First-principles data

HSE06 hybrid DFT run on Ba3Sr3Au4Zn4As8 (space group C2/m) (remark: doubtful: it includes the strain energy of another functional's geometry) finished: E_mix (ref. Ba3Au2Zn2As4 and Sr3Au2Zn2As4, both P-3m1) = 6.790 meV per atom